Simulation summary

crystal & symmetry & theory & result \\
\hline
CaScAs & No. 139 & r2SCAN & volume 24 Å³/atom \\
Ti$_2$CrFeIr$_2$Al$_2$ & No. 115 & r2SCAN & shear modulus 107 GPa; Young's modulus 269 GPa; Poisson ratio 0.26; density 9.60 g/cm³; hydrostatic bulk modulus 185 GPa; universal anisotropy index 0.48 \\
CaMg$_3$Si$_4$O$_{12}$ & No. 5 & r2SCAN & energy above hull 16 meV/atom; cohesive energy 6.11 eV/atom; density 3.20 g/cm³ \\
NiIr$_2$F$_8$ & No. 12 & r2SCAN+U shifted to the HSE06 gap & refractive index at long wavelengths 2.21; electronic permittivity 4.89; refractive index at 589 nm 2.56; birefringence at long wavelengths 0.735; birefringence at 589 nm 1.119; onset of direct absorption at 1 per μm 2.13 eV \\
Fe$_2$NbIn & No. 123 & r2SCAN & bulk modulus 134 GPa \\
Rb$_2$Au$_2$ThSe$_4$ & No. 12 & r2SCAN+rVV10 & nearest neighbours (Au–Se) 2.59 Å; nearest neighbours (Th–Se) 2.94 Å; nearest neighbours (Rb–Se) 3.39 Å \\
Cs$_3$BiV$_2$O$_8$ & No. 164 & r2SCAN & quadrupole coupling size (V) 1.51 MHz; highest NQR line (V) 0.323 MHz \\
Ta$_6$ReTc & No. 139 & r2SCAN & states at the Fermi level per eV per atom of its element (Ta 5d) 0.51; states at the Fermi level per eV per atom of its element (Re 5d) 0.27; states at the Fermi level per eV per atom of its element (Tc 4d) 0.28 \\
IrGeAs & No. 14 & r2SCAN & states at Fermi level with spin-orbit coupling 0.02 per eV per atom \\
NiGeIrO6 & P-31c & r2SCAN & Curie Weiss temperature -481 K \\
V$_5$W$_4$Al & No. 123 & r2SCAN & field gradient Vzz (Al) -1.12 ×10²¹ V/m²; field gradient's asymmetry (Al) 0.00; quadrupole coupling size (Al) 3.98 MHz; highest NQR line (Al) 1.19 MHz \\
YZrZn$_3$ & No. 63 & r2SCAN & resistivity times mean free path along worst axis 38.8 ×10⁻¹⁶ Ω m² \\
HfAg$_2$Zn$_3$ & No. 123 & r2SCAN & states at the Fermi level 0.37 per eV per atom \\
K2La2USe6 & C2/m & r2SCAN+rVV10 & mean Bader basin volume (K) 22.5 Å³; mean Bader basin volume (La) 22.3 Å³; mean Bader basin volume (U) 21.1 Å³; mean Bader basin volume (Se) 41.6 Å³ \\
Sr$_2$P$_3$ & No. 52 & r2SCAN & wavelength (dip in reflectance) 480 nm; reflectance (dip in reflectance) 26 % \\
BiCm$_3$Ru$_4$O$_{14}$ & No. 5 & r2SCAN & computed band gap 0.1 eV \\